Computed values

| compound | symmetry | case | method | remark | result |
|---|---|---|---|---|---|
| NbTiZnIn intermetallic | P4mm, no. 99 | at the lattice parameters of HfTiZnIn | TPSS | - | density of states within about 0.2 eV of the Fermi level 0.715 states/eV per atom; mean Fermi velocity 2.957 10⁵ m/s |
| Pt3Cd intermetallic | Pm-3m, no. 221 | - | HISS+SOC | doubtful | density of states within about 0.2 eV of the Fermi level 0.656 states/eV per atom; mean Fermi velocity 4.777 10⁵ m/s |
| LiCuSc2S4 (lithium copper scandium sulfide) | I-42m, no. 121 | - | r²SCAN | - | energy of formation -1.60 eV per atom |
| TaPt2Cu intermetallic | I4/mmm, no. 139 | - | r²SCAN | - | energy of formation -0.62 eV per atom |
| S2 Sc2 Te1 | Immm, no. 71 | (100) plane strained biaxially by +4.5% | PBEsol | doubtful | mean electronic relative permittivity 10.62; long-wavelength refractive index (mean over directions) 3.260 |
| Sc5AlN6 | P-3m1 | - | HSE06 | - | computed band gap 1.10 eV |
| Be2 Mg2 Se1 Te3 | R3m, no. 160 | - | PET-OMat-S (machine-learned potential) | - | lowest optical phonon at the zone centre (negative if imaginary) 30.13 cm⁻¹ |
| Mo2CuRh intermetallic | P4/mmm, no. 123 | - | LDA | - | density of states within about 0.2 eV of the Fermi level 1.021 states/eV per atom; mean Fermi velocity 3.538 10⁵ m/s |